{"compound": "Y5Pd2Sn", "space_group": "I4/mcm", "method": "r2SCAN meta-GGA", "mean Bader charge (Y) [e]": 1.41, "mean Bader charge (Pd) [e]": -2.18, "mean Bader charge (Sn) [e]": -2.46}
{"compound": "Sr3Sc2Bi4", "space_group": "No. 12", "method": "r2SCAN+rVV10", "energy above hull [meV/atom]": 75, "cohesive energy [eV/atom]": 3.65, "density [g/cm³]": 6.25, "formation energy with spin-orbit coupling [eV/atom]": -0.911}
{"compound": "Ba2HgTe2F2", "space_group": "No. 115", "method": "r2SCAN+rVV10", "mean electron effective mass [electron masses]": 0.31}
{"compound": "Ba2CeAg2S5", "space_group": "C2/m", "method": "r2SCAN+rVV10 shifted to the HSE06 gap", "refractive index at long wavelengths": 2.50, "electronic permittivity": 6.25, "refractive index at 589 nm": 2.79, "birefringence at long wavelengths": 0.133, "birefringence at 589 nm": 0.279, "onset of direct absorption at 1 per μm [eV]": 1.88}
{"compound": "CaBi2F8", "space_group": "No. 139", "method": "HSE06 hybrid DFT", "calculated band gap [eV]": 5.1}
{"compound": "Ca5Zr3F22", "space_group": "P21212", "method": "r2SCAN shifted to the HSE06 gap", "refractive index at 589 nm (along a)": 1.57, "refractive index at 589 nm (along b)": 1.55, "refractive index at 589 nm (along c)": 1.54}
{"compound": "HfMoMn4", "space_group": "No. 216", "method": "r2SCAN meta-GGA", "states at the Fermi level per eV per atom of its element (Hf 5d)": 0.66, "states at the Fermi level per eV per atom of its element (Mo 4d)": 0.81, "states at the Fermi level per eV per atom of its element (Mn 3d)": 0.44}
{"compound": "Y6C2ON2", "space_group": "No. 12", "method": "r2SCAN meta-GGA", "field gradient Vzz (N) [×10²¹ V/m²]": -0.74, "field gradient's asymmetry (N)": 0.26, "quadrupole coupling size (N) [MHz]": 0.367, "highest NQR line (N) [MHz]": 0.299}
{"compound": "Ba(SCN)Cl", "space_group": "No. 11", "method": "r2SCAN meta-GGA", "bulk over shear modulus": 2.18, "longitudinal sound speed [km/s]": 3.83, "transverse sound speed [km/s]": 2.04, "mean sound speed [km/s]": 2.28, "Debye temperature [K]": 237, "minimum lattice thermal conductivity [W/(m K)]": 0.54}
{"compound": "K4PaTa3O12", "space_group": "No. 229", "method": "r2SCAN meta-GGA", "volume [Å³ per atom]": 14}
{"compound": "ScZnAl2", "space_group": "Ama2", "method": "r2SCAN meta-GGA", "elastic constant (C44) [GPa]": 45.8, "elastic constant (C55) [GPa]": 67.7, "elastic constant (C66) [GPa]": 64.1}
{"compound": "Sr10Cu5WMo4O30", "space_group": "C2/m", "method": "r2SCAN meta-GGA", "hole mass (along b) [m_e]": 0.69, "hole mass (along a) [m_e]": 7.1, "hole mass (normal to the ab plane) [m_e]": 8.4}
{"compound": "Sr3Cu2O5", "space_group": "No. 71", "method": "r2SCAN meta-GGA", "mean electron effective mass [electron masses]": 4.90}
{"compound": "Y2Sn", "space_group": "No. 189", "method": "r2SCAN meta-GGA", "mean Bader charge (Y) [e]": 1.28, "mean Bader charge (Sn) [e]": -2.56}
{"compound": "La8Ru3Rh2", "space_group": "No. 12", "method": "r2SCAN meta-GGA", "states at the Fermi level [per eV per atom]": 0.33}
{"compound": "RbCr(C2O4)2·2H2O", "space_group": "No. 12", "method": "r2SCAN+U", "hole mass (along b) [m_e]": 4.2, "hole mass (along [10−1]) [m_e]": 5.3, "hole mass (at 24° from [101]) [m_e]": 26}
{"compound": "PtAg6Au", "space_group": "No. 123", "method": "r2SCAN meta-GGA", "bulk modulus [GPa]": 125}
{"compound": "SmCoSi", "space_group": "No. 129", "method": "r2SCAN meta-GGA", "absorption of a small sphere in water (400 to 700 nm) [μm²/μm³]": 17, "absorption of a small sphere in water (700 to 1350 nm) [μm²/μm³]": 6.4}
{"compound": "AgTeSe3", "space_group": "C2/m", "method": "r2SCAN+rVV10", "states at the Fermi level [per eV per atom]": 0.064}
{"compound": "CrI2", "space_group": "C2/m", "method": "r2SCAN+U+rVV10 shifted to the HSE06 gap", "calculated onset above band gap [eV]": 0.12, "onset of direct absorption at 10 per μm [eV]": 3.80, "direct absorption at 589 nm [per μm]": 0.00, "efficiency of an ideal solar cell 0.5 μm thick by direct absorption [%]": 9.9}
{"compound": "Tl3PaF8", "space_group": "No. 221", "method": "r2SCAN meta-GGA", "calculated least direct gap [eV]": 3.60, "calculated band gap with spin-orbit coupling [eV]": 3.35}
{"compound": "Sc4CuAg", "space_group": "No. 216", "method": "r2SCAN meta-GGA", "permittivity at 633 nm (ε1)": -1.4, "permittivity at 633 nm (ε2)": 23}
{"compound": "CoTiNbO6", "space_group": "No. 102", "method": "r2SCAN+U", "electrons per atom (filled shells, Co 3d)": 7.1, "band centre from the valence band top (filled shells, Co 3d) [eV]": -2.33, "electrons per atom (filled shells, Ti 3d)": 1.8, "band centre from the valence band top (filled shells, Ti 3d) [eV]": -3.66, "electrons per atom (filled shells, Nb 4d)": 2.4, "band centre from the valence band top (filled shells, Nb 4d) [eV]": -4.24}
{"compound": "Cs2ZnI2Br2", "space_group": "Ama2", "method": "r2SCAN+rVV10", "electrons per atom (filled shells, Cs 5p)": 6.0, "band centre from the valence band top (filled shells, Cs 5p) [eV]": -6.88, "electrons per atom (filled shells, Zn 3d)": 10, "band centre from the valence band top (filled shells, Zn 3d) [eV]": -5.49, "electrons per atom (filled shells, I 5p)": 5.6, "band centre from the valence band top (filled shells, I 5p) [eV]": -0.68}
{"compound": "Hf3NbSe8", "space_group": "No. 166", "method": "HSE06 hybrid DFT", "calculated band gap [eV]": 0.0}
{"compound": "C13H13NO2S", "space_group": "No. 2", "method": "r2SCAN+rVV10", "electron mass (at 2° from [011]) [m_e]": 1.9, "electron mass (at 13° from the normal to the bc plane) [m_e]": 8.4, "electron mass (at 16° from [1−11]) [m_e]": 43}
{"compound": "Ba3BiSb", "space_group": "No. 14", "method": "r2SCAN+rVV10", "elastic constant (C11) [GPa]": 56.5, "elastic constant (C12) [GPa]": 17.3, "elastic constant (C13) [GPa]": 15.6, "elastic constant (C22) [GPa]": 44.8, "elastic constant (C23) [GPa]": 17.7, "elastic constant (C33) [GPa]": 31.1}
{"compound": "ScHf3Rh4", "space_group": "Pmmm", "method": "r2SCAN meta-GGA", "wavelength (dip in reflectance) [nm]": 490, "reflectance (dip in reflectance) [%]": 31}
{"compound": "YSe2", "space_group": "P21/c", "method": "r2SCAN meta-GGA", "mean Bader basin volume (Y) [Å³]": 15.0, "mean Bader basin volume (Se) [Å³]": 27.4}
{"compound": "Na2CaCoO4", "space_group": "No. 82", "method": "HSE06 hybrid DFT", "sizes of the largest moments within atomic spheres (Co) [μB]": 2.21, "sizes of the largest moments within atomic spheres (O) [μB]": 0.12}
{"compound": "Ca5Rh2Ag", "space_group": "No. 140", "method": "r2SCAN meta-GGA", "absorption of a small sphere in water (400 to 700 nm) [μm²/μm³]": 25, "absorption of a small sphere in water (700 to 1350 nm) [μm²/μm³]": 7.2}
{"compound": "LiPb2BiTe4", "space_group": "P2/m", "method": "r2SCAN+rVV10", "distance to the next valence band [eV]": 0.56}